- antiperovskite Sr₃PbO: PBEsol K0 47 GPa